DFT results

[r²SCAN+rVV10] BaNb₂Te₄ (Pmm2, No. 25): cell volume per atom = 30.8 A^3/atom
[r²SCAN+rVV10] H₄K₂O₆Os (I4/mmm, No. 139): ρ = 4.57 g/cm3, ΔE vs. competing phases = 240 meV per atom, cohesive energy of the solid = 3.96 eV per atom
[r²SCAN+rVV10] RbSnCl₃ (rubidium tin trichloride) (Cmcm, No. 63): net spin moment = 0.00 μB per atom
[DFT (r2SCAN)] CoNb₄Si (P4/mcc, No. 124): ΔHf = -0.35 eV per atom
[PET-OMAD, quasi-harmonic to first order (on a structure that the potential relaxed and DFT didn't)] AsGeZr₂ (Cmcm, No. 63): orientationally averaged coefficient of linear thermal expansion α at 300 K from a machine-learned interatomic potential = 12.8 ×10⁻⁶ K⁻¹, thermodynamic Grüneisen parameter at 300 K computed with a machine-learned interatomic potential = 2.23, a-axis CTE at 300 K (MLIP) = 31.1 ×10⁻⁶ K⁻¹, linear thermal expansion coefficient along the b axis at 300 K from a machine-learned potential = -11.3 ×10⁻⁶ K⁻¹, coefficient of linear thermal expansion parallel to c at 300 K (machine learning force field) = 18.7 ×10⁻⁶ K⁻¹
[hybrid DFT (HSE06)] Sr4Al6O12Te (I-43m): calculated VBM–CBM gap = 3.76 eV
[DFT (r2SCAN)] As₂Au₂CuK₃ (C2/m, No. 12): cell volume per atom = 26.4 A^3/atom
[hybrid DFT (HSE06)] Rb₂C₂O₄ (rubidium oxalate) (Pbam, No. 55): total (electronic + ionic) dielectric constant = 6.4
[DFT (r2SCAN)] AlAuSr (P4/nmm, No. 129): cell volume per atom = 24.7 A^3/atom
[DFT (r2SCAN)] Ge₂NiV₅ (I4/mcm, No. 140): ΔHf = -0.35 eV per atom
[linear response in PBEsol] AgLi₂Si (F4̄3m, No. 216): electron-phonon coupling constant = 0.34
[perturbation theory for the dielectric response (r²SCAN)] chalcopyrite silver aluminium selenide (I4̄2d, No. 122): clamped-ion dielectric constant ε∞ for polaron modeling = 6.13
[DFT (r2SCAN)] Ca₃HgN (Pm3̄m, No. 221): room-temperature resistivity = 26.5 μΩ cm
[DFT (r2SCAN)] CaHSi (R3̄m, No. 166): ΔHf = -0.53 eV per atom
[DFT (LDA)] Be₅Pt (F4̄3m, No. 216): inverse absorption coefficient α⁻¹ at 30.4 nm from time-dependent density functional theory = 25.6 nm, inverse absorption coefficient α⁻¹ at 58.4 nm from time-dependent density functional theory = 9.7 nm, TD-DFT reflectivity R at λ = 30.4 nm = 0.62 %, TD-DFT reflectivity R at λ = 58.4 nm = 25.4 %
[DFT (r2SCAN)] AlLiRu₂Sc₄ (P4/mmm, No. 123): net spin moment = 0.00 μB per atom